Calculated properties

Crystal	Case	Functional	Remark	Ga-H bond length (charge state +3) [Å]	Harmonic Ga-H stretch wavenumber (charge state +3) [cm-1]	Harmonic Ga-D stretch wavenumber (charge state +3) [cm-1]	Anharmonic Ga-D stretch wavenumber (charge state +3) [cm-1]
an N vacancy with added 2 H near the interface of Al2O3 on GaN(0001)	0.9 Å into the GaN from interface 2, the N face, (000-1), of GaN against Al2O3	r2SCAN meta-GGA	one site in one model; this method missed its lab check	1.843	969	691	682